| Crystal | Space group | Functional | Result |
|---|---|---|---|
| Ba3Au3Al | C2/m | r2SCAN | states at Fermi level with spin-orbit coupling 0.63 per eV per atom |
| Sc2Au6In | C2/m | r2SCAN | states at Fermi level with spin-orbit coupling 0.32 per eV per atom |
| Sr3Pd2Sb4 | C2/m | r2SCAN+rVV10 | states at Fermi level with spin-orbit coupling 0.34 per eV per atom |
| monoclinic Na3PaPu2Se6 | No. 12 | r2SCAN+rVV10 | states at Fermi level with spin-orbit coupling 0.69 per eV per atom |
| tetragonal BaAu2Ge2 | No. 129 | r2SCAN | states at Fermi level with spin-orbit coupling 0.41 per eV per atom |
| tetragonal TaCo3In2 | No. 123 | r2SCAN | states at Fermi level with spin-orbit coupling 0.33 per eV per atom |
| tetragonal Pu2RuPt3Si4 | No. 115 | r2SCAN | states at Fermi level with spin-orbit coupling 0.68 per eV per atom |
| half-Heusler ZrCoSn | - | r2SCAN | states at Fermi level with spin-orbit coupling 1.02 per eV per atom |
| Mg3Au | P-3c1 | r2SCAN | states at Fermi level with spin-orbit coupling 0.27 per eV per atom |
| monoclinic Pd8Sb2S | No. 12 | r2SCAN | states at Fermi level with spin-orbit coupling 0.36 per eV per atom |
| monoclinic Y3Ir2Si4 | No. 12 | r2SCAN | states at Fermi level with spin-orbit coupling 0.40 per eV per atom; cohesive energy with spin-orbit coupling 5.85 eV/atom |
| hexagonal Ti4C2SbP | No. 187 | r2SCAN | states at Fermi level with spin-orbit coupling 0.55 per eV per atom |